First-principles data

Mg₂Cd₄SeSTe₄ [C2, No. 5] by MS1 → heat of formation -0.55 eV per atom
Ag₂CuAsS₄ [I-4, No. 82] by DFT (PBEsol) → heat of formation -0.14 eV per atom
ZrSnS₃Se [C2/m, No. 12] by mBEEF (remark: doubtful: it includes the strain energy of another functional's geometry) → heat of formation -0.96 eV per atom
In₂Al₂AsSb₃ [Pmm2, No. 25] by r2SCAN+SOC (remark: doubtful: it includes the strain energy of another functional's geometry) → heat of formation -0.29 eV per atom